Computed values

At the vdW-DF3-opt1 level, a (112̄0) slab of Ti₄GaGeN₂ [P6̄m2] (7.5 Å thick) (remark: doubtful: it includes the strain energy of another functional's geometry) shows a surface energy per unit area of 2.3 J/m2. According to r²SCAN, Sc₂HfIr₂ [P3̄m1] has a DOS within ~0.2 eV of E_F of 0.550 states/eV per atom.